Calculated properties

Pd₂Bi₅Ge₃Sb₅O₃₀ [No. 149], gap: HSE06, wavelength: 193, period: 100, width: 30, height: 200 by Meep, on r2SCAN+rVV10 with the gap of HSE06 → 193 nm extinction ratio as a wire-grid polarizer 51.8 dB, wire-grid transmittance T at λ = 193 nm 18 %
La2NiBi6 [P-4m2] by PBEsol → calculated density 10.05 g/cm³, D(E_F) 0.48 per eV per atom
Be₃V₂Si [No. 166] by r²SCAN → lowest principal value of ρ_e-ph at 300 K from the r2SCAN functional 11.69 micro-ohm cm, r2SCAN electrical resistivity anisotropy ratio (max/min) 1.15, phonon-limited resistivity at 77 K from the Ziman formula (r2SCAN) 0.56 micro-ohm cm, relative temperature coefficient of the electron-phonon resistivity, d(ln ρ)/dT, at 300 K 0.470 % per K, Drude relaxation time at 300 K (r2SCAN) 87.2 fs, ħω_p (r²SCAN) 2.09 eV
ordered PdSb₀.₂₅As₀.₇₅ [No. 187] by PBEsol → bulk modulus B_0 137 GPa
KMg2ScSe2S2 [P-3m1], (01-13) surface by r²SCAN → γ_surf 0.53 J/m^2
V₄MnZnK₄O₁₄ [No. 81], temperature: 300 by HSE06 → 4ph share of the total scattering rate of heat-carrying phonons at 300 K (HSE06 phonon BTE) 32.1 %, mean free path above which phonons carry half of the heat at 300 K (Boltzmann transport, HSE06) 3.1 nm
NbTi₃C₄ [No. 139] by PBEsol → ω_log 44.4 meV, defect-free London length λ_L 47 nm, clean-limit coherence length 789 nm, λ⟨ω²⟩ 1189 meV²
IrReW₆ [No. 200] by r²SCAN → average volume per atom 15.6 A^3/atom
Mo5NiSi2 [P-4m2] by r²SCAN → average volume per atom 14.1 A^3/atom
Bi₂Ba₃O₆ [No. 139], (101) surface plane by r²SCAN → γ_surf 0.26 J/m^2
V₃Mn₂Pb₂NaO₁₂ [No. 122] by r2SCAN+U → G 39 GPa, Young modulus 104 GPa
antiperovskite InTi₃N by r2SCAN, with independent particles → thin-film extinction coefficient (k) at λ = 365 nm 2.52, Re(ñ) of the film at 365 nm 2.20